an isolated pair of neutral Sb and Pt atoms, lowest electronic state found, relative to the separate atoms by scalar-relativistic LDA (remark: not checked against measurements) → pair interaction energy at an interatomic distance of 0.9 Å 499.5 eV, pair interaction energy at an interatomic distance of 1 Å 315.2 eV, pair interaction energy at an interatomic distance of 1.1 Å 201.3 eV
Cu in place of one Rh atom 3.3 Å below the Si-terminated MnP-type RhSi(011) surface, axes b < a < c by rev-vdW-DF2 → perpendicular height of copper measured from the outermost atoms of the clean surface -3.25 Å, displacement Δr of Cu from its nominal lattice site 0.07 Å, distance between Cu and the closest Si atom 2.46 Å, distance between Cu and the closest Rh atom 2.77 Å, AIM atomic charge q_Cu -0.01 e, largest atomic displacement in the host lattice 0.13 Å
O_i in a-In-Ga-Zn-O (In:Ga:Zn = 1:3:6), where the defect of charge 0 is a peroxide species, each O coordinated to Ga and Zn, the first at 1.88 and 2.04 Å, the second at 1.99 and 2.00 Å, respectively by HSE06 (relaxed in HSE06) (remark: a learned potential made the glass; not checked against measurements, and a related check on crystals missed; one site in one model; a lower form of another sort isn't counted) → effective Hubbard correlation energy U of the defect -1.08 eV
5-layer stack of MoS2 in AbA CaC AbA BcB CaC stacking, stacking written from the bottom layer up, anion sites capitalized by r2SCAN+rVV10 → in-plane lattice constant held at the single-layer value 3.171 Å, electrostatic potential offset between vacuum plateaus (top minus bottom) -112.8 mV, out-of-plane 2D polarisation (positive upwards) -0.999 pC/m
β-phase Si3N4 (0001) surface with areal densities of 6.0 NH2/nm² and 6.0 NH/nm², band of the symmetric Mo-Cl stretch of Cl bonded to Mo (one mode per cell) at the reacting site before the step N-MoCl4* + NH3 → N-MoCl3(NH2)* + HCl (earlier: MoCl5 binds at N-H and loses Cl as HCl; one surface proton had also moved), slab model with a cell area of 1.5 nm² by r2SCAN+rVV10 (remark: such values missed their lab check in r2SCAN+rVV10; less sure, as it couples to atoms that were held) → harmonic vibrational frequency 348 cm⁻¹, harmonic frequency with H replaced by D 349 cm⁻¹
Zn on the Al sublattice at the Σ5 (210)[001] symmetric tilt GB of Cu3Au-type Al3Sc, substituted for the most compressed Al atom, one solute atom per 1.12 nm² of grain boundary by r²SCAN (remark: not checked against measurements) → E_seg relative to a substitutional site in bulk Al3Sc (negative if bound) 0.00 eV
bare RuAl(110) surface, F atom (bonded to Al of the surface) of reacted CF2 (split into CF (on Ru) and F (on Al)), coverage = 1.00/nm2 by RPBE ΔSCF on r2SCAN+rVV10 geometries (remark: not checked against measurements; other products may be lower) → F 1s binding energy shift relative to F bonded to C in gas-phase CF2 (work function of the adsorbate-free surface added) -6.63 eV
encounter complex for gas-phase conversion of YCl3 and Al(CH3)3 into Y(CH3)Cl2 and Al(CH3)2Cl by ligand exchange, in the singlet electronic state by ωB97X-D3(BJ) → S_rel (298 K, 1 bar, separated reactants as zero) -139.9 J/(mol K), Hirshfeld fragment charge (first reactant) -0.28 e
Pd5InSe (space group P4/mmm), r2SCAN-relaxed structure by GGA-PBEsol → specific Sharvin conductance, (001) plane 0.412 ×10¹⁵ S/m², specific Sharvin conductance, (100) plane 0.382 ×10¹⁵ S/m², specific Sharvin conductance, (110) plane 0.422 ×10¹⁵ S/m², specific Sharvin conductance, (101) plane 0.412 ×10¹⁵ S/m², specific Sharvin conductance, (111) plane 0.420 ×10¹⁵ S/m²
LiRuGa2 (space group Fm-3m), monocrystalline with (110) top facet, current flow in the plane of that facet and normal to [1-10], zero surface specularity by r2SCAN + a Boltzmann size-effect model (remark: not checked against measurements; its bulk resistivity comes from a calculation that missed its lab check) → electrical resistivity as a 5 nm thin film at 295 K 32.4 μΩ-cm, electrical resistivity as a 10 nm thin film at 295 K 27.7 μΩ-cm, electrical resistivity as a 20 nm thin film at 295 K 25.4 μΩ-cm
SOCl2 adsorbate on a hydroxylated monoclinic ZrO2(-111) surface with a bridging OH coverage of 4.5 per nm², adsorbed as the whole molecule, 0.75 per square nanometre by HSE06-D3//r2SCAN+rVV10 (remark: not checked against measurements; at best metastable, as a reacted form is lower in r2SCAN+rVV10) → adsorption energy (negative if bound) -1.02 eV
Cu2Al3 (space group P-3m1), (10-10) top surface, current along [-12-10], single crystal with fully diffuse surfaces by r2SCAN + a Boltzmann size-effect model (remark: not checked against measurements; its bulk resistivity comes from a calculation that missed its lab check) → electrical resistivity as a 5 nm thin film at 295 K 19.0 μΩ-cm, electrical resistivity as a 10 nm thin film at 295 K 12.9 μΩ-cm, electrical resistivity as a 20 nm thin film at 295 K 9.49 μΩ-cm